{"formula": "orthorhombic calcium stannate", "sg": "Pnma", "case": "hydrogen at an interstitial site", "xc": "derived from the study of a defect (r2SCAN, against HSE06's band edges), and from the study of self-trapping (r2SCAN, with the carrier's self-interaction removed)", "energy to replace an electron hole with H⁺ [eV]": -1.37}
{"formula": "tetragonal barium molybdate", "xc": "derived from the study of a defect (r2SCAN, against HSE06's band edges), and from the study of self-trapping (r2SCAN, with the carrier's self-interaction removed)", "energy to replace an electron hole with H⁺ [eV]": -1.42}
{"formula": "trigonal Ba₃In₃Ge₂TaO₁₄", "sg": "P3", "xc": "derived from the study of a defect (r2SCAN, against HSE06's band edges), and from the study of self-trapping (r2SCAN, with the carrier's self-interaction removed)", "energy to replace an electron hole with H⁺ [eV]": -1.29}
{"formula": "orthorhombic yttrium metaborate", "sg": "Ibam", "xc": "derived from the study of a defect (r2SCAN, against HSE06's band edges), and from the study of self-trapping (r2SCAN, with the carrier's self-interaction removed)", "energy to replace an electron hole with H⁺ [eV]": -1.01}
{"formula": "BaTm2O4", "sg": "Cmcm", "xc": "derived from the study of a defect (r2SCAN, against HSE06's band edges), and from the study of self-trapping (r2SCAN, with the carrier's self-interaction removed)", "energy to replace an electron hole with H⁺ [eV]": -1.66}
{"formula": "NaGa3O5", "sg": "C2/m", "xc": "derived from the study of a defect (r2SCAN, against HSE06's band edges), and from the study of self-trapping (r2SCAN, with the carrier's self-interaction removed)", "energy to replace an electron hole with H⁺ [eV]": -0.45}
{"formula": "monoclinic SrSi₃O₇", "sg": "P2₁", "xc": "derived from the study of a defect (r2SCAN, against HSE06's band edges), and from the study of self-trapping (r2SCAN, with the carrier's self-interaction removed)", "energy to replace an electron hole with H⁺ [eV]": -1.41}
{"formula": "trigonal KLa₂AuO₄", "sg": "P3̄m1", "xc": "derived from the study of a defect (r2SCAN, against HSE06's band edges), and from the study of self-trapping (r2SCAN, with the carrier's self-interaction removed)", "energy to replace an electron hole with H⁺ [eV]": -0.66}
{"formula": "orthorhombic calcium hafnate", "sg": "Pnma", "xc": "derived from the study of a defect (r2SCAN, against HSE06's band edges), and from the study of self-trapping (r2SCAN, with the carrier's self-interaction removed)", "energy to replace an electron hole with H⁺ [eV]": -1.29}